Calculated properties

r²SCAN run on UGeS (P4/nmm, #129) finished: formation energy from the elements = -1.23 eV/atom
r2SCAN+rVV10 run on ordered Na0.5Li0.5CoO2 (P6_3/mmc, #194) finished: crystallographic density D_x = 5.15 g/cm3, energy relative to competing phases = 10 meV/atom, energy of cohesion = 4.72 eV/atom
HSE06 run on CsRbGeF6 (F-43m, #216) finished: calculated smallest direct band-gap energy E_g,dir = 8.59 eV, crystallographic density D_x = 3.77 g/cm3, energy relative to competing phases = 5 meV/atom
HSE06 run on Ba2YF7 (Immm) finished: calculated smallest direct band-gap energy E_g,dir = 8.57 eV
r2SCAN, on the structure from HSEsol run on ordered NaBeAs0.5P0.5 (P4mm, #99) finished: ion-clamped dielectric constant from the r2SCAN meta-GGA = 6.96
PBE run on A15 W3Si (Pm-3n, #223) finished: crystallographic density D_x = 15.93 g/cm3, energy relative to competing phases = 75 meV/atom, energy of cohesion = 7.49 eV/atom, N(E_F) = 0.41 per eV per atom [measured: density 16.2 g/cm³ (X-ray)]
PBE run on Li5Mn3Al2O10 (P-1) finished: magnetic moment = 0.00 μB/atom
PBE run on Rh2GeS3 (P2_1, #4) finished: magnetic moment = 0.00 μB/atom
PBE linear response, Monte Carlo run on Mn2Co3NiGe2 (I-42d), transition: Curie finished: Curie temperature from linear response = 887 K
r²SCAN run on Tl2TiF6 (P-3m1, #164) finished: rigidity modulus = 11 GPa, modulus of elasticity = 30 GPa
r²SCAN run on CePtSn (Pnma, #62) finished: magnetic moment = 0.00 μB/atom
r²SCAN run on Mn2OIBr (I4mm) finished: magnetic moment = 0.00 μB/atom
PBE run on TaMo2B3 (Cmcm, #63) finished: magnetic moment = 0.00 μB/atom
r2SCAN+rVV10 run on Cs2PdCl6 (Fm-3m, #225) finished: volume = 28.8 A^3/atom
PBE run on Tm4Nb2O11 (P-1, #2) finished: volume = 12.3 A^3/atom
r²SCAN run on Mn2Ge (P-62m, #189) finished: crystallographic density D_x = 7.16 g/cm3, energy of cohesion = 3.62 eV/atom, N(E_F) = 0.439 per eV per atom